Computed values

bare Ga2O3(010) in its β phase, ordered monolayer of the amine C12H27N (R-NH2 → RNH2*, R = dodecyl), Γ = 4.37 molecules nm⁻², 3/cell
functional: optB88-vdW on rev-vdW-DF2 geometries
remark: not checked against measurements; the uncoated surface has a lower, rebuilt form; includes a rearrangement of the surface
reaction energy per molecule (from the uncoated surface and the gas, negative if favourable): -2.94 eV

clean Pt(111), ordered monolayer of the phosphonic acid C6H7O3P (R-PO(OH)2 → RPO3* + H2, R = phenyl), Γ = 4.28 molecules nm⁻², 2/cell
functional: rev-vdW-DF2
remark: not checked against measurements
reaction energy per molecule (from the uncoated surface and the gas, negative if favourable): -0.21 eV
reaction energy per area (from the uncoated surface and the gas, negative if favourable): -0.9 eV/nm²
work function of the uncoated surface: 5.99 eV

clean hexagonal La2O3(0001), ordered monolayer of the thiol C10H5F17S (R-SH → RS* + H*, R = 1H,1H,2H,2H-perfluorodecyl, H* on a surface anion), Γ = 3.74 molecules nm⁻², 2/cell
functional: optB88-vdW on rev-vdW-DF2 geometries
remark: not checked against measurements; includes a rearrangement of the surface
reaction energy per molecule (from the uncoated surface and the gas, negative if favourable): -2.47 eV

bare wurtzite ZnO(10-10), ordered monolayer of the carboxylic acid C12H24O2 (R-COOH → RCOO* + H*, R = undecyl, H* on a surface anion), Γ = 3.98 molecules nm⁻², 2/cell
functional: optB88-vdW on rev-vdW-DF2 geometries
remark: not checked against measurements
reaction energy per molecule (from the uncoated surface and the gas, negative if favourable): -3.37 eV

unfunctionalized TiN(100), ordered monolayer of the alkyne C20H38 (R-C≡CH → RCC* + ½ H2, R = octadecyl), Γ = 4.48 molecules nm⁻², 2/cell
functional: BEEF-vdW on rev-vdW-DF2 geometries
remark: not checked against measurements
reaction energy per molecule (from the uncoated surface and the gas, negative if favourable): -1.58 eV
work function of the uncoated surface: 3.14 eV

bare monoclinic ZrO2(001), ordered monolayer of the phosphonic acid C8H19O3P (R-PO(OH)2 → RPO3H* + H*, R = octyl, H* on a surface anion), 2.48 molecules per nm², 2 per cell
functional: BEEF-vdW on rev-vdW-DF2 geometries
remark: not checked against measurements; the surface may rebuild to a lower form; protons moved, so the layer isn't quite the equation's product; includes a rearrangement of the surface
reaction energy per molecule (from the uncoated surface and the gas, negative if favourable): -3.09 eV

clean W(110), ordered monolayer of the sulfonic acid C18H38O3S (R-SO3H → RSO3* + ½ H2, R = octadecyl), Γ = 4.04 molecules nm⁻², 2/cell
functional: r²SCAN+rVV10 on rev-vdW-DF2 geometries
remark: not checked against measurements
reaction energy per molecule (from the uncoated surface and the gas, negative if favourable): -4.10 eV
work function of the uncoated surface: 5.02 eV

bare Co(0001), ordered monolayer of the thiol C12H26S (R-SH → RS* + ½ H2, R = dodecyl), 3.81 molecules per nm², 1 per cell
functional: optB88-vdW on rev-vdW-DF2 geometries
remark: not checked against measurements
reaction energy per molecule (from the uncoated surface and the gas, negative if favourable): -2.97 eV